Simulation summary

PET-OMat-S (machine-learned potential) predicts that monoclinic Mg₆SSe₂Te₃ [C2/m] has a formation energy of -1.02 eV per atom. HISS+SOC predicts that monoclinic As₄Ba₃In₂ [C2/m] has a theoretical band gap of 0.76 eV. DFT-HSE06 gives orthorhombic Ba₂Br₅PSr₂ [Immm] (remark: doubtful: two programs disagree under PBEsol) a volume of 36.6 Å³ per atom. DFT-PBEsol gives an orthorhombic AuCsPRb(010) slab [Ama2] (19.0 Å film) an ionization potential of 2.00 eV. DFT-HSE06 predicts that rhombohedral C₉Ru₂Ta₁₆ [R3m] (far pair) (remark: doubtful: it includes the strain energy of another functional's geometry) has an interaction energy of the pair (negative for attraction) of 0.062 eV. DFT-PBEsol predicts that a S_{Te} center in tetragonal SbSc₅Te₄ [I4/m] (1 in 12) has a substitution energy of -1.78 eV. SevenNet-0+D3(BJ) (machine-learned potential) predicts that a neutral Te vacancy (site 3 of 5) in Bi3SbSTe5 [Cm] (30-atom cell, from the pure elements) has a formation energy of 1.20 eV. DFT-PBEsol gives the (100) surface of La2Mn2O3Se2 [I4/mmm] (4.0 Å film) (remark: not the ground state) a mean distance to the nearest neighbour of 2.289 Å, a distance between the film's outermost nuclei of 4.163 Å and a shortest distance between two atoms of 2.020 Å. HISS gives a tetragonal Al₅Cu₄Rh(110) slab [P4/m] (4.6 Å film) a work function of 4.25 eV. DFT-PBEsol gives a neutral Bᵢ center in tetragonal O₇Sr₃Ta₂ [I4/mmm] (24-atom cell) a density of states within about 0.4 eV of the Fermi level of 0.137 states/eV per atom. revPBE0 predicts that a Rb_{Ba} center in orthorhombic barium titanate (BaTiO₃) [Amm2] (1 in 8) has a theoretical gap between filled and empty levels of 0.000 eV and a largest spin moment on one atom of 0.144 μB. MACE-MPA-0 (machine-learned potential) gives tetragonal AgAl₃Ni₂ [P4/mmm] a bulk modulus of 125 GPa. DFT-HSE06 gives rhombohedral Cl₆K₃Sc [R-3] a lattice constant a of 7.729 Å and a lattice constant c of 18.08 Å. MS0 gives a tetragonal Co₂InNb₂(100) slab [P4/mbm] (3.5 Å film) a density of states within about 0.2 eV of the Fermi level of 0.977 states/eV per atom, a spin polarisation near the Fermi level of 41.54 % and a largest spin moment on one atom of 1.660 μB. DFT-r2SCAN predicts that a neutral V_{Ta} center (next to 1 Nb and 7 W) in trigonal NbTa₃W₈ [P3m1] (36-atom cell) has a mean outward shift of the defect site's first shell of neighbours of -0.064 Å and a largest shift of a host atom of 0.127 Å. DFT-HSE06 predicts that a monoclinic AgBaTe₃V(100) slab [P2₁/m] (7.8 Å film) has an electron affinity of 3.98 eV. r²SCAN+D3(BJ)-ATM predicts that a monoclinic CaLa₂O₆Zr(010) slab [P2₁/c] (6.0 Å film) has an ionization potential of 5.30 eV. mBJ gives a neutral V_{Zn} center in trigonal Mg₂O₃Zn [P-3m1] (24-atom cell) a net spin moment of the cell of 2 μB and a largest spin moment on one atom of 0.268 μB. PET-OMat-S (machine-learned potential) predicts that a tetragonal PtRh(110) slab [I4₁/amd] (6.8 Å film) has a surface energy of 2.15 J/m². DFT-HSE06 gives a neutral Pt_{Ni} center (14-fold site) in tetragonal Al₅Ni₂Pt₂Ru [P4mm] (40-atom cell) a density of states within about 0.4 eV of the Fermi level of 0.267 states/eV per atom. PET-MAD-S 1.6 (machine-learned potential) gives BaAuAl2Ge [I4mm] a formation energy of -0.64 eV per atom. DFT-r2SCAN predicts that a neutral Kᵢ center in trigonal Bi₂KRbSn₂ [P3m1] (24-atom cell) has a largest shift of a host atom of 0.363 Å. DFT-PBEsol predicts that the (101) surface of Ti5RhCo4 [P4/mmm] (11.5 Å film) has a surface energy of 2.64 J/m². MEAM (force field) predicts that an orthorhombic PtV₁₁(001) slab [Immm] (12.4 Å film) has a surface energy of 2.59 J/m².